Simulation summary

According to DFT (PBE), orthorhombic MoTiSi4 (110) [F222, #22] (6.1 Å film) has an E_surf of 2.29 J/m2.
At the PBEsol+D3 level, orthorhombic HgCdTe2 (100) [Pmn21, #31] (4.6 Å film) shows an E_surf of 0.38 J/m2.